{"compound": "In2Al4As3Sb3", "space_group": "P1", "system": "P substituting for As (next to 3 Al and 1 In), 1 in 6", "method": "DFT-LDA", "remark": "doubtful: it includes the strain energy of another functional's geometry", "substitution energy [eV]": 0.0}
{"compound": "ordered CaZn2Ga1.5Al0.5", "space_group": "C222, No. 21", "system": "point defect Pb_Ga (5-fold site), substitution level 1/9", "method": "PET-MAD-S 1.6 (machine-learned potential)", "substitution energy [eV]": 0.5}
{"compound": "hexagonal Ni3Sn", "system": "point defect Li_Sn, substitution level 1/6", "method": "DFT (PBEsol)", "substitution energy [eV]": 1.3}
{"compound": "Co2HfSi2", "space_group": "I4/mmm, No. 139", "system": "point defect Re_Si, substitution level 1/10", "method": "SevenNet-0 (machine-learned potential)", "substitution energy [eV]": 2.2}
{"compound": "ordered Cd0.25Zn0.75Se0.5Te0.5", "space_group": "P3m1, No. 156", "system": "point defect In_Cd, substitution level 1/4", "method": "mBEEF", "remark": "doubtful: it includes the strain energy of another functional's geometry", "substitution energy [eV]": 1.1}
{"compound": "ordered In0.25Ga0.25Al0.5Sb", "space_group": "I-4, No. 82", "system": "point defect Cd_In, substitution level 1/5", "method": "BEEF-vdW", "remark": "doubtful: it includes the strain energy of another functional's geometry", "substitution energy [eV]": 0.5}
{"compound": "AlHf4P", "space_group": "I422, No. 97", "system": "point defect Zr_Hf, substitution level 1/16", "method": "PET-MAD-S 1.6 (machine-learned potential)", "substitution energy [eV]": -0.1}
{"compound": "AgCu3La2", "space_group": "Fmmm, No. 69", "system": "point defect Au_Ag, substitution level 1/6", "method": "DFT (PBEsol)", "substitution energy [eV]": -1.0}